- 3C-SiC [F-43m], interstitial H, 3C polytype, charge 0, spin 1/2, about Cs symmetry, nucleus: C with 4 Si at 1.89 Å, 5.11 Å from the atom with the most spin: DD-PBE0 on HSE06 geometries (remark: this charge is never the stable one; the cell is far too small for this state) carbon-13 contact hyperfine coupling 20.1 MHz, axial component b of the carbon-13 hyperfine tensor (A∥ = a + 2b) 0.05 MHz, N↑ − N↓ in the atom's Voronoi cell 0.003 electrons